{"formula": "Cu2InGaSe4", "sg": "I-42m", "xc": "DFT-r2SCAN", "elastic stiffness constant C11 [GPa]": 88.7, "elastic stiffness constant C12 [GPa]": 56.2, "elastic stiffness constant C13 [GPa]": 54.2, "elastic stiffness constant C33 [GPa]": 86.7, "elastic stiffness constant C44 [GPa]": 37.6, "elastic stiffness constant C66 [GPa]": 39.1}
{"formula": "Ho(OH)2Cl", "sg": "P2_1/m, No. 11", "xc": "r²SCAN+rVV10", "elastic stiffness constant C46 [GPa]": 5.7}
{"formula": "Sr2AgBiS4", "sg": "P2/m", "xc": "r²SCAN+rVV10", "elastic stiffness constant C11 [GPa]": 97.8, "elastic stiffness constant C12 [GPa]": 41.2, "elastic stiffness constant C13 [GPa]": 46.7, "elastic stiffness constant C22 [GPa]": 103, "elastic stiffness constant C23 [GPa]": 45.1, "elastic stiffness constant C33 [GPa]": 91.0}
{"formula": "LaMg11Pt", "sg": "C2/m, No. 12", "xc": "DFT-r2SCAN", "elastic stiffness constant C11 [GPa]": 83.8, "elastic stiffness constant C12 [GPa]": 29.2, "elastic stiffness constant C13 [GPa]": 24.5, "elastic stiffness constant C22 [GPa]": 80.9, "elastic stiffness constant C23 [GPa]": 35.9, "elastic stiffness constant C33 [GPa]": 84.8}
{"formula": "Sc3MnPd2", "sg": "Pmmm, No. 47", "xc": "DFT-r2SCAN", "elastic stiffness constant C44 [GPa]": 38.9, "elastic stiffness constant C55 [GPa]": 46.5, "elastic stiffness constant C66 [GPa]": 49.1}
{"formula": "Sc4C2Se", "sg": "Cmcm, No. 63", "xc": "DFT-r2SCAN", "elastic stiffness constant C11 [GPa]": 257, "elastic stiffness constant C12 [GPa]": 59.9, "elastic stiffness constant C13 [GPa]": 56.2, "elastic stiffness constant C22 [GPa]": 195, "elastic stiffness constant C23 [GPa]": 81.0, "elastic stiffness constant C33 [GPa]": 198}
{"formula": "Sn3Se2S", "sg": "P-3m1, No. 164", "xc": "r²SCAN+rVV10", "elastic stiffness constant C11 [GPa]": 99.2, "elastic stiffness constant C12 [GPa]": 28.8, "elastic stiffness constant C13 [GPa]": 44.0, "elastic stiffness constant C33 [GPa]": 83.1, "elastic stiffness constant C44 [GPa]": 51.5, "elastic stiffness constant C14 [GPa]": 22.3}
{"formula": "PtSe4", "sg": "P2_1/c, No. 14", "xc": "r²SCAN+rVV10", "elastic stiffness constant C46 [GPa]": -2.4}
{"formula": "Mn(SeO3)2", "sg": "P21/c", "xc": "r²SCAN+U", "elastic stiffness constant C46 [GPa]": 10.0}
{"formula": "LaNi2Zn5", "sg": "Immm, No. 71", "xc": "DFT-r2SCAN", "elastic stiffness constant C44 [GPa]": 25.1, "elastic stiffness constant C55 [GPa]": 15.5, "elastic stiffness constant C66 [GPa]": 50.5}
{"formula": "NiTeO3", "sg": "Pnma, No. 62", "xc": "r²SCAN+U", "elastic stiffness constant C11 [GPa]": 206, "elastic stiffness constant C12 [GPa]": 66.4, "elastic stiffness constant C13 [GPa]": 74.3, "elastic stiffness constant C22 [GPa]": 171, "elastic stiffness constant C23 [GPa]": 84.6, "elastic stiffness constant C33 [GPa]": 203}
{"formula": "Sc2Mn3Ru", "sg": "C2/m, No. 12", "xc": "DFT-r2SCAN", "elastic stiffness constant C46 [GPa]": 11.9}